{"formula": "a (100) superlattice of rutile TiO2 and ZrO2", "case": "3 and 1 cation planes in turn, stress-free, space group P2, the ideal rutile cell's axes, single domain at 0 K and fixed strain", "xc": "GGA-PBEsol", "remark": "the same calculation in r2SCAN+rVV10 missed its lab check; the cell is polar, so this may be a frozen ferroelectric's response; undoped rutile TiO2 comes out much too soft", "relative permittivity perpendicular to the layers, evaluated between ±1 MV/cm": 71.3, "induced dipole moment per unit volume perpendicular to the layers at 1 MV/cm [μC cm⁻²]": 6.22, "Wst (1 MV/cm, E ⊥ layers) [J/cm³]": 3.10}
{"formula": "superlattice of alternating rutile TiO₂ and HfO₂ layers in the (001) orientation", "case": "1 and 3 cation planes in turn, stress-free, space group Cmmm, the ideal rutile cell's axes a ≤ b, single domain at 0 K and fixed strain", "xc": "r²SCAN+rVV10 with PBEsol's Born charges and ε∞", "remark": "this method missed its lab check; undoped rutile TiO2 comes out much too soft", "relative permittivity perpendicular to the layers, evaluated between ±1 MV/cm": 53.0, "induced dipole moment per unit volume perpendicular to the layers at 1 MV/cm [μC cm⁻²]": 4.60, "Wst (1 MV/cm, E ⊥ layers) [J/cm³]": 2.29}
{"formula": "rutile TiO2", "case": "(110) film clamped to the lattice of WO2, space group Imma, the ideal rutile cell's axes a ≤ b, single domain at 0 K and fixed strain", "xc": "r²SCAN+rVV10 with PBEsol's Born charges and ε∞", "remark": "this method missed its lab check; undoped rutile TiO2 comes out much too soft", "large-signal out-of-plane permittivity over ±1 MV/cm": 63.0, "out-of-plane ΔP at 1 MV/cm [μC cm⁻²]": 5.49, "energy-storage density W at 1 MV/cm normal to the film [J/cm³]": 2.71}
{"formula": "Ruddlesden-Popper-type Sr₃Ti₂O₇", "case": "(001) film clamped to the lattice of LaNiO3, space group Ccce, the ideal Ruddlesden-Popper cell's axes a ≤ b, single domain at 0 K and fixed strain", "xc": "r²SCAN+rVV10 with PBEsol's Born charges and ε∞", "remark": "this method missed its lab check", "large-signal out-of-plane permittivity over ±1 MV/cm": 35.2, "out-of-plane ΔP at 1 MV/cm [μC cm⁻²]": 3.02, "energy-storage density W at 1 MV/cm normal to the film [J/cm³]": 1.51}
{"formula": "rocksalt-structured MgO", "case": "(001) film clamped to the lattice of TiN, space group I4/mmm, pseudocubic axes a ≤ b, single domain at 0 K and fixed strain", "xc": "DFT-LDA", "remark": "not checked against measurements; functionals give different space groups; r2SCAN+rVV10 misses the rise in permittivity seen in real (Be,Mg)O films", "large-signal out-of-plane permittivity over ±1 MV/cm": 9.17, "out-of-plane ΔP at 1 MV/cm [μC cm⁻²]": 0.72, "energy-storage density W at 1 MV/cm normal to the film [J/cm³]": 0.36}
{"formula": "rutile TiO2 with 2 In for Ti and 2 Sb for Ti in 8 formula units", "case": "lowest arrangement found, stress-free, space group Cmmm, the ideal rutile cell's axes a ≤ b, single domain at 0 K and fixed strain", "xc": "DFT-LDA", "remark": "the same calculation in r2SCAN+rVV10 missed its lab check; functionals disagree on whether it's polar; undoped rutile TiO2 comes out much too soft", "εr along c between E = −1 and +1 MV/cm": 193, "induced polarization along c at 1 MV/cm [μC cm⁻²]": 17.01, "stored energy density at 1 MV/cm along the c axis [J/cm³]": 4.81}
{"formula": "MgO:Be (rock salt, 4 Be_Mg in 16 f.u.)", "case": "one quasi-random cell, (001) film clamped to the lattice of VN, space group P1, pseudocubic axes a ≤ b, single domain at 0 K and fixed strain", "xc": "GGA-PBEsol", "remark": "not checked against measurements; r2SCAN+rVV10 misses the rise in permittivity seen in real (Be,Mg)O films", "large-signal out-of-plane permittivity over ±1 MV/cm": 13.3, "out-of-plane ΔP at 1 MV/cm [μC cm⁻²]": 1.09, "energy-storage density W at 1 MV/cm normal to the film [J/cm³]": 0.54}
{"formula": "SrTiO₃–LaAlO₃ perovskite superlattice with (111) orientation", "case": "(m, n) = (1, 1) cation planes, relaxed to stress σ = 0, SG I4̄, pc axes a ≤ b ≤ c, single domain, T = 0 K, const. strain", "xc": "GGA-PBEsol", "remark": "the same calculation in r2SCAN+rVV10 missed its lab check; its symmetry isn't settled; omits the quantum motion that keeps real SrTiO3 non-polar", "relative permittivity perpendicular to the layers, evaluated between ±1 MV/cm": 53.1, "polarization induced by 1 MV/cm (normal to the layers, in the stiffer sense) [μC/cm²]": 4.56, "energy density stored at 1 MV/cm (normal to the layers, in the stiffer sense) [J/cm³]": 1.90, "polarization induced by 1 MV/cm (normal to the layers, in the softer sense) [μC/cm²]": 4.66, "energy density stored at 1 MV/cm (normal to the layers, in the softer sense) [J/cm³]": 2.04}
{"formula": "anatase TiO₂:Bi,F (1 Bi replacing Ti, 1 F replacing O, 8-formula-unit cell)", "case": "lowest-energy config. found, zero-stress cell, s.g. Cm, ideal-anatase axes a ≤ b, monodomain, const. strain, 0 K", "xc": "r²SCAN+rVV10 with PBEsol's Born charges and ε∞", "remark": "this method missed its lab check; functionals give different space groups; the cell is polar, so this may be a frozen ferroelectric's response", "b-axis relative permittivity between −1 and +1 MV/cm": 106, "b-axis polarization induced by an electric field of 1 MV/cm [μC cm⁻²]": 9.32, "stored energy density at 1 MV/cm along the b axis [J/cm³]": 3.80}
{"formula": "rutile TiO₂", "case": "film orientation: (001), biaxial strain: -3%, SG: P42/mnm, axes: ideal rutile cell, a ≤ b, T: 0 K, single domain, constant strain", "xc": "GGA-PBEsol", "remark": "the same calculation in r2SCAN+rVV10 missed its lab check; undoped rutile TiO2 comes out much too soft", "large-signal out-of-plane permittivity over ±1 MV/cm": 290, "out-of-plane ΔP at 1 MV/cm [μC cm⁻²]": 25.58, "energy-storage density W at 1 MV/cm normal to the film [J/cm³]": 11.35}
{"formula": "perovskite-structured SrHfO₃", "case": "Pnma cell relaxed at zero pressure then held fixed, pseudocubic frame with a ≤ b ≤ c, single-domain state at 0 K", "xc": "r²SCAN+rVV10 with PBEsol's Born charges and ε∞", "remark": "not checked against measurements", "dielectric constant along a between fields of ±1 MV/cm": 28.1, "field-induced polarization along a at 1 MV/cm [μC cm⁻²]": 2.40, "energy stored per unit volume at 1 MV/cm in the a direction [J/cm³]": 1.20}
{"formula": "rocksalt MgO/BeO (110) superlattice", "case": "7 and 1 cation planes in turn, stress-free, space group Pm, pseudocubic axes a ≤ b, single domain at 0 K and fixed strain", "xc": "r²SCAN+rVV10 with PBEsol's Born charges and ε∞", "remark": "not checked against measurements; r2SCAN+rVV10 misses the rise in permittivity seen in real (Be,Mg)O films", "relative permittivity perpendicular to the layers, evaluated between ±1 MV/cm": 8.90, "induced dipole moment per unit volume perpendicular to the layers at 1 MV/cm [μC cm⁻²]": 0.70, "Wst (1 MV/cm, E ⊥ layers) [J/cm³]": 0.35}
{"formula": "Zr-doped rutile TiO₂ (2 Zr replacing Ti in 8 formula units)", "case": "one quasi-random cell, stress-free, space group P1, the ideal rutile cell's axes a ≤ b, single domain at 0 K and fixed strain", "xc": "DFT-LDA", "remark": "the same calculation in r2SCAN+rVV10 missed its lab check; seems to include a switch that may be irreversible; the cell is polar, so this may be a frozen ferroelectric's response; undoped rutile TiO2 comes out much too soft", "b-axis relative permittivity between −1 and +1 MV/cm": 231, "change in b-axis polarization from 0 to 1 MV/cm, for the stiffer sign of the field [μC cm⁻²]": 12.39, "energy stored per unit volume in a 1 MV/cm field along the stiffer of the ±b directions [J/cm³]": 5.37, "induced polarization ΔP at E = 1 MV/cm in the more polarizable sense of b [μC cm⁻²]": 28.38, "energy stored per unit volume in a 1 MV/cm field along the softer of the ±b directions [J/cm³]": 5.46}
{"formula": "a (110) superlattice of rock-salt MgO and BeO", "case": "1 and 1 cation planes in turn, stress-free, space group P21, pseudocubic axes a ≤ b, single domain at 0 K and fixed strain", "xc": "DFT-LDA", "remark": "not checked against measurements; the rock-salt cell is probably only metastable; r2SCAN+rVV10 misses the rise in permittivity seen in real (Be,Mg)O films", "relative permittivity perpendicular to the layers, evaluated between ±1 MV/cm": 7.73, "induced dipole moment per unit volume perpendicular to the layers at 1 MV/cm [μC cm⁻²]": 0.60, "Wst (1 MV/cm, E ⊥ layers) [J/cm³]": 0.30}
{"formula": "perovskite-type SrTiO₃ in which aluminum replaces 1 of the titanium atoms and fluorine replaces 1 of the oxygen atoms in 8 formula units", "case": "most favorable arrangement found, cell and ions relaxed, space group P1, pseudo-cubic axes with a ≤ b ≤ c, monodomain fixed-strain response at 0 K", "xc": "r²SCAN+rVV10 with PBEsol's Born charges and ε∞", "remark": "this method missed its lab check; the cell is polar, so this may be a frozen ferroelectric's response; its symmetry isn't settled; omits the quantum motion that keeps real SrTiO3 non-polar", "dielectric constant along a between fields of ±1 MV/cm": 131, "dielectric polarisation induced along a by a 1 MV cm⁻¹ field in the lower-permittivity sense [μC cm⁻²]": 11.16, "stored energy density ∫E dP from 0 to 1 MV/cm along a, in the stiffer sense [J/cm³]": 4.59, "P_ind at 1 MV/cm along the more polarizable of +a and −a [μC cm⁻²]": 11.95, "capacitive energy density at an a-axis electric field of 1 MV/cm with the softer polarity [J/cm³]": 4.79}
{"formula": "perovskite BaTiO3", "case": "(111) film at +2% biaxial strain, space group Cm, pseudocubic axes a ≤ b ≤ c, single domain at 0 K and fixed strain", "xc": "GGA-PBEsol", "remark": "the same calculation in r2SCAN+rVV10 missed its lab check; the cell is polar, so this may be a frozen ferroelectric's response", "large-signal out-of-plane permittivity over ±1 MV/cm": 38.0, "induced polarization along the film normal at E = 1 MV/cm (stiffer bias polarity) [μC cm⁻²]": 3.25, "out-of-plane Wst at 1 MV/cm (stiffer field polarity) [J/cm³]": 1.62}
{"formula": "Hf-doped rutile TiO₂ (1 Hf replacing Ti in 16 formula units)", "case": "stress-free, space group Fmmm, the ideal rutile cell's axes a ≤ b, single domain at 0 K and fixed strain", "xc": "DFT-LDA", "remark": "the same calculation in r2SCAN+rVV10 missed its lab check; functionals disagree on whether it's polar; undoped rutile TiO2 comes out much too soft", "b-axis relative permittivity between −1 and +1 MV/cm": 189, "b-axis polarization induced by an electric field of 1 MV/cm [μC cm⁻²]": 16.69, "stored energy density at 1 MV/cm along the b axis [J/cm³]": 7.22}
{"formula": "(Y, Ta) co-doped SrTiO₃ perovskite (1 Y and 1 Ta on Ti sites per 4 f.u.)", "case": "most favorable arrangement found, cell and ions relaxed, space group P1, pseudo-cubic axes with a ≤ b ≤ c, monodomain fixed-strain response at 0 K", "xc": "r²SCAN+rVV10 with PBEsol's Born charges and ε∞", "remark": "this method missed its lab check; the field probably drives it into or near another form; the cell is polar, so this may be a frozen ferroelectric's response; omits the quantum motion that keeps real SrTiO3 non-polar", "dielectric constant along a between fields of ±1 MV/cm": 109, "dielectric polarisation induced along a by a 1 MV cm⁻¹ field in the lower-permittivity sense [μC cm⁻²]": 5.44, "stored energy density ∫E dP from 0 to 1 MV/cm along a, in the stiffer sense [J/cm³]": 2.49, "P_ind at 1 MV/cm along the more polarizable of +a and −a [μC cm⁻²]": 13.66, "capacitive energy density at an a-axis electric field of 1 MV/cm with the softer polarity [J/cm³]": 6.77}
{"formula": "rutile TiO₂", "case": "(111) epilayer with 25% of the coherency strain for RuO₂, C2/m structure, axes of the rutile prototype with a ≤ b, monodomain at 0 K, mechanically clamped", "xc": "r²SCAN+rVV10 with PBEsol's Born charges and ε∞", "remark": "this method missed its lab check; its symmetry isn't settled; undoped rutile TiO2 comes out much too soft", "large-signal out-of-plane permittivity over ±1 MV/cm": 262, "out-of-plane ΔP at 1 MV/cm [μC cm⁻²]": 23.14, "energy-storage density W at 1 MV/cm normal to the film [J/cm³]": 9.64}
{"formula": "perovskite SrTiO3 with 1 Ba for Sr in 4 formula units", "case": "(001) film at 0% biaxial strain, space group Pm, pseudocubic axes a ≤ b, single domain at 0 K and fixed strain", "xc": "GGA-PBEsol", "remark": "the same calculation in r2SCAN+rVV10 missed its lab check; for one orientation of the dopants; seems to include a switch that may be irreversible; the cell is polar, so this may be a frozen ferroelectric's response; omits the quantum motion that keeps real SrTiO3 non-polar", "large-signal out-of-plane permittivity over ±1 MV/cm": 267, "induced polarization along the film normal at E = 1 MV/cm (stiffer bias polarity) [μC cm⁻²]": 9.69, "out-of-plane Wst at 1 MV/cm (stiffer field polarity) [J/cm³]": 4.06}
{"formula": "perovskite-structured LaLuO₃", "case": "film orientation: (001), biaxial strain: +1%, space group: P21/m, axes: pseudocubic with a ≤ b, single domain, fixed strain, 0 K", "xc": "DFT-LDA", "remark": "not checked against measurements", "large-signal out-of-plane permittivity over ±1 MV/cm": 26.1, "out-of-plane ΔP at 1 MV/cm [μC cm⁻²]": 2.22, "energy-storage density W at 1 MV/cm normal to the film [J/cm³]": 1.12}
{"formula": "Ruddlesden-Popper Sr2TiO4", "case": "stress-free, space group I4/mmm, the ideal Ruddlesden-Popper cell's axes a ≤ b, single domain at 0 K and fixed strain", "xc": "DFT-LDA", "remark": "the same calculation in r2SCAN+rVV10 missed its lab check", "b-axis relative permittivity between −1 and +1 MV/cm": 65.8, "b-axis polarization induced by an electric field of 1 MV/cm [μC cm⁻²]": 5.74, "stored energy density at 1 MV/cm along the b axis [J/cm³]": 2.82}
{"formula": "rutile TiO₂ supercell (8 formula units) containing 1 oxygen vacancy and 2 Gd substituting for Ti", "case": "lowest-energy ordering found, stress-free Imm2 structure, ideal rutile setting with a ≤ b, clamped single-domain response at 0 K", "xc": "GGA-PBEsol", "remark": "the same calculation in r2SCAN+rVV10 missed its lab check; its symmetry isn't settled; undoped rutile TiO2 comes out much too soft", "εr along c between E = −1 and +1 MV/cm": 52.9, "induced polarization along c at 1 MV/cm [μC cm⁻²]": 4.59, "stored energy density at 1 MV/cm along the c axis [J/cm³]": 2.28}
{"formula": "perovskite SrTiO3", "case": "(111) film at -2% biaxial strain, space group P-1, pseudocubic axes a ≤ b ≤ c, single domain at 0 K and fixed strain", "xc": "GGA-PBEsol", "remark": "the same calculation in r2SCAN+rVV10 missed its lab check; omits the quantum motion that keeps real SrTiO3 non-polar", "large-signal out-of-plane permittivity over ±1 MV/cm": 252, "out-of-plane ΔP at 1 MV/cm [μC cm⁻²]": 22.24, "energy-storage density W at 1 MV/cm normal to the film [J/cm³]": 7.36}
{"formula": "a (001) superlattice of rutile TiO2 and HfO2", "case": "7 and 1 cation planes in turn, stress-free, space group Pmna, the ideal rutile cell's axes a ≤ b, single domain at 0 K and fixed strain", "xc": "r²SCAN+rVV10 with PBEsol's Born charges and ε∞", "remark": "this method missed its lab check; undoped rutile TiO2 comes out much too soft", "relative permittivity perpendicular to the layers, evaluated between ±1 MV/cm": 214, "induced dipole moment per unit volume perpendicular to the layers at 1 MV/cm [μC cm⁻²]": 18.88, "Wst (1 MV/cm, E ⊥ layers) [J/cm³]": 8.59}
{"formula": "perovskite SrTiO3 with 1 Zr for Ti in 4 formula units", "case": "(111) film at 0% biaxial strain, space group P1, pseudocubic axes a ≤ b ≤ c, single domain at 0 K and fixed strain", "xc": "GGA-PBEsol", "remark": "the same calculation in r2SCAN+rVV10 missed its lab check; for one orientation of the dopants; seems to include a switch that may be irreversible; the cell is polar, so this may be a frozen ferroelectric's response; omits the quantum motion that keeps real SrTiO3 non-polar", "large-signal out-of-plane permittivity over ±1 MV/cm": 179, "induced polarization along the film normal at E = 1 MV/cm (stiffer bias polarity) [μC cm⁻²]": 5.72, "out-of-plane Wst at 1 MV/cm (stiffer field polarity) [J/cm³]": 2.77}
{"formula": "rutile TiO₂ supercell (8 formula units) containing 1 interstitial H plus 1 La substituting for Ti", "case": "stress-free P1 phase, most stable arrangement tested, ideal rutile frame with a ≤ b, single-domain state at fixed strain and 0 K", "xc": "GGA-PBEsol", "remark": "the same calculation in r2SCAN+rVV10 missed its lab check; the rutile cell is partly reconstructed; undoped rutile TiO2 comes out much too soft", "εr along c between E = −1 and +1 MV/cm": 52.6, "P(1 MV/cm) − P(0) along c in the stiffer sense [μC cm⁻²]": 4.38, "volumetric energy density stored at a c-axis bias of 1 MV/cm of the stiffer polarity [J/cm³]": 2.16, "ΔPc at 1 MV/cm (E ∥ c, softer sense) [μC cm⁻²]": 4.75, "capacitive energy density at a c-axis field of 1 MV/cm (dielectrically softer polarity) [J/cm³]": 2.41}
{"formula": "perovskite-type CaTiO₃ in which lanthanum replaces 2 of the calcium atoms and aluminum replaces 2 of the titanium atoms in 8 formula units", "case": "one special quasirandom structure, stress-free geometry, space group P1, pseudocubic a ≤ b ≤ c, mechanically clamped single domain at 0 K", "xc": "DFT-LDA", "remark": "the same calculation in r2SCAN+rVV10 missed its lab check; the perovskite cell's tilts and polarity may come from its cation order; the cell is polar, so this may be a frozen ferroelectric's response; r2SCAN+rVV10 overestimates undoped CaTiO3's permittivity", "b-axis relative permittivity between −1 and +1 MV/cm": 68.6, "change in b-axis polarization from 0 to 1 MV/cm, for the stiffer sign of the field [μC cm⁻²]": 5.53, "energy stored per unit volume in a 1 MV/cm field along the stiffer of the ±b directions [J/cm³]": 2.63, "induced polarization ΔP at E = 1 MV/cm in the more polarizable sense of b [μC cm⁻²]": 6.43, "energy stored per unit volume in a 1 MV/cm field along the softer of the ±b directions [J/cm³]": 3.16}
{"formula": "perovskite SrTiO₃ supercell of 4 formula units with 1 Ti replaced by W and 1 Sr removed", "case": "most favorable arrangement found, cell and ions relaxed, space group P1, pseudo-cubic axes with a ≤ b ≤ c, monodomain fixed-strain response at 0 K", "xc": "GGA-PBEsol", "remark": "the same calculation in r2SCAN+rVV10 missed its lab check; the cell is polar, so this may be a frozen ferroelectric's response; omits the quantum motion that keeps real SrTiO3 non-polar", "dielectric constant along a between fields of ±1 MV/cm": 169, "dielectric polarisation induced along a by a 1 MV cm⁻¹ field in the lower-permittivity sense [μC cm⁻²]": 12.32, "stored energy density ∫E dP from 0 to 1 MV/cm along a, in the stiffer sense [J/cm³]": 5.19, "P_ind at 1 MV/cm along the more polarizable of +a and −a [μC cm⁻²]": 17.39, "capacitive energy density at an a-axis electric field of 1 MV/cm with the softer polarity [J/cm³]": 7.36}
{"formula": "rutile TiO2 with 2 Al for Ti and 1 O vacancy in 16 formula units", "case": "lowest arrangement found, (101) film clamped to the lattice of MoO2, space group P1, the ideal rutile cell's axes, single domain at 0 K and fixed strain", "xc": "GGA-PBEsol", "remark": "the same calculation in r2SCAN+rVV10 missed its lab check; the rutile cell can't hold a distortion that may lower it; for one orientation of the dopants; seems to include a switch that may be irreversible; the cell is polar, so this may be a frozen ferroelectric's response; undoped rutile TiO2 comes out much too soft", "large-signal out-of-plane permittivity over ±1 MV/cm": 173, "induced polarization along the film normal at E = 1 MV/cm (stiffer bias polarity) [μC cm⁻²]": 9.53, "out-of-plane Wst at 1 MV/cm (stiffer field polarity) [J/cm³]": 4.66}
{"formula": "superlattice of alternating rutile TiO₂ and SnO₂ layers in the (100) orientation", "case": "1 and 1 cation planes in turn, stress-free, space group Cmm2, the ideal rutile cell's axes, single domain at 0 K and fixed strain", "xc": "GGA-PBEsol", "remark": "the same calculation in r2SCAN+rVV10 missed its lab check; undoped rutile TiO2 comes out much too soft", "relative permittivity perpendicular to the layers, evaluated between ±1 MV/cm": 22.6, "induced dipole moment per unit volume perpendicular to the layers at 1 MV/cm [μC cm⁻²]": 1.91, "Wst (1 MV/cm, E ⊥ layers) [J/cm³]": 0.95}
{"formula": "MgO:Be (rock salt, 2 Be_Mg in 16 f.u.)", "case": "one quasi-random cell, (111) film at +2% biaxial strain, space group P1, pseudocubic axes a ≤ b ≤ c, single domain at 0 K and fixed strain", "xc": "DFT-LDA", "remark": "not checked against measurements; r2SCAN+rVV10 misses the rise in permittivity seen in real (Be,Mg)O films", "large-signal out-of-plane permittivity over ±1 MV/cm": 10.1, "out-of-plane ΔP at 1 MV/cm [μC cm⁻²]": 0.81, "energy-storage density W at 1 MV/cm normal to the film [J/cm³]": 0.40}